Computed values

| Compound | Space group | Case | Theory | Result |
|---|---|---|---|---|
| La2PtAu | Amm2 | (010) surface plane, thickness t = 7.9 Å | optB88-vdW | density of states within about 0.2 eV of the Fermi level 0.762 states/eV per atom |
| ordered KI0.25Cl0.75 | Pm-3m | - | PBE+D3(BJ) | volume 34 Å³/atom |
| Pt2Al3 | P-3m1 | neutral aluminum vacancy (11-fold site), in-plane strain: -0.8% biaxial, plane: (0001), cell size: 30 atoms, μ_Al at the Al-rich limit | PBEsol | formation energy 2.8 eV |
| TiPtSiGe | Pmn2_1 | (100) surface plane, thickness t = 7.3 Å | PBE | mean distance to the nearest neighbour 2.482 Å; distance between the film's outermost nuclei 5.509 Å; shortest distance between two atoms 2.352 Å |